[r2SCAN with HSE06 band edges] MgCdO2 (Cm), point defect V_Mg, site 2a at 0 0 0 (remark: further charges may be stable): unpaired electrons (charge +2) = 0.00, unpaired electrons (charge -1) = 1, unpaired electrons (charge -2) = 0.00
[r2SCAN with HSE06 band edges] Ag2Al2Se3S (C2), point defect V_Se, site 2a at 0 0.71 0: unpaired electrons (charge +2) = 0.00, unpaired electrons (charge 0) = 0.00, unpaired electrons (charge -1) = 1
[r2SCAN with HSE06 band edges] baddeleyite-type tantalum oxynitride, point defect V_O (remark: further charges may be stable): unpaired electrons (charge +2) = 0.00, unpaired electrons (charge +1) = 1, unpaired electrons (charge 0) = 0.00
[r2SCAN with HSE06 band edges] BeSiAsP (Cc), point defect Si_Be (remark: further charges may be stable): unpaired electrons (charge +2) = 0.00, unpaired electrons (charge +1) = 1, unpaired electrons (charge 0) = 0.00